gaseous Fe(C6H4NS)(C5H5), from the crystal with space group Pnma, 4 formula units per primitive cell; rev-vdW-DF2; dipole moment: 4.29 D; lowest harmonic wavenumber: 37 cm-1; mean Fe-C bond length: 2.033 Å